According to transition-state theory on PBEsol, an adsorbed Ni monomer on two Ni monolayers grown pseudomorphically on Cu(100) (remark: not checked against measurements; the added element's arrangement is assumed; the prefactor is assumed, and may be tenfold off) has a rate constant kex(25 °C) per path for exchange with a surface atom of 0.69 s⁻¹, a rate constant kex(100 °C) per path for exchange with a surface atom of 250 s⁻¹, a rate constant kex(250 °C) per path for exchange with a surface atom of 200000 s⁻¹ and a rate constant kex(400 °C) per path for exchange with a surface atom of 8.3e+06 s⁻¹.